DFT results

compound, space group, case, expt., functional, remark, conduction band minimum below the vacuum level [eV]
rock-salt NaCl (001), Fm-3m, 14.0 Å film, "NaCl (rock salt, Fm-3m): electron affinity = 0.5 eV (single crystal, from lowering of Na work function at Na colloids in NaCl, photoconductivity versus photoemission threshold)", HSE06@PBE, -, 1.32
WMoS2Te2, -, sheet, -, r2SCAN, doubtful, 3.33
RaGaAs, P3m1, "(11-20) surface, 10.9 Å film", -, r2SCAN, -, 2.90
In2SeS, Pmn21, "(110) surface, 7.6 Å film", -, PBEsol, -, 4.64
monoclinic MgY2HfO6 (010), P2_1/c, 11.3 Å film, -, r2SCAN+D3(BJ), -, 2.27
orthorhombic In2Ga3As2Sb3 (100), Imm2, 8.6 Å film, -, TASK, -, 3.62
orthorhombic Mg2Cd3S4Se (010), Imm2, 8.2 Å film, -, r2SCAN, -, 3.78
BaInTaO5, -, "(110) film, about 11 Å thick (on the ordered crystal's own axes), with Pb for the outermost Ba", -, HSE06, -, 3.05
orthorhombic Mg2ZnO3 (010), Ama2, 11.9 Å film, -, PBEsol, -, 3.52
orthorhombic Rb2AgVSe4 (100), Fddd, 5.9 Å film, -, r2SCAN, -, 3.73
rhombohedral RbLi2BiCl6 (11-20), R-3, 9.9 Å film, -, PBEsol, -, 3.71
Pb4SnSe5, C2/m, "(100) surface, 12.4 Å film", -, HSE06, -, 3.61
trigonal Cs2PtF6 (11-20), P-3m1, 6.2 Å film, -, LDA, -, 3.52
rhombohedral Cd3Hg2Se5 (11-20), R3m, 6.5 Å film, -, PBEsol, -, 4.36
K4CdBi2, R-3m, "(11-20) surface, 15.2 Å film", -, PBEsol, -, 2.88
orthorhombic LiAlSe2 (010), Pna2_1, 16.5 Å film, -, LDA, -, 3.55
tetragonal YAgSe2 (001), P-42_1m, 8.6 Å film, -, PBEsol, -, 3.71
ThNI, -, "substitutional Br impurity at the I site in a sheet, 12.5% Br", -, PBEsol, -, 3.27
rhombohedral ZnSe (11-20), R3m, 4.0 Å film, "ZnSe (cubic, F-43m): electron affinity = 4.09 eV", r2SCAN, -, 3.04
ZrSe2Cl2, -, two-dimensional (2D) nanosheet, -, PBEsol, -, 4.44
orthorhombic MgZn2S2Te (100), Imm2, 8.0 Å film, -, TASK, -, 2.31
rhombohedral K2Na2HgAs2 (11-20), R-3m, 5.3 Å film, -, HSE06, -, 1.94
tetragonal MgSO4 (100), I-4, 10.4 Å film, -, HSEsol, -, 2.83
SrPdF6, R-3m, "(11-20) surface, 14.5 Å film", -, r2SCAN+rVV10, -, 6.65